DFT results

Within HSE06 on r²SCAN geometries, an O atom (bonded to 3 Ga and 1 Zn; 2.54 Å from the defect) at interstitial H (charge +1; as a hydroxyl; nearest metals Ga at 2.4 Å, In at 2.6 Å, Ga at 2.8 Å, Ga at 2.9 Å and Zn at 3.0 Å) in amorphous InGaZnO4 (remark: such values missed their lab check; a learned potential made the glass; includes a lasting rearrangement of the glass) is found to have a quadrupole coupling C_Q of ¹⁷O of -1.89 MHz.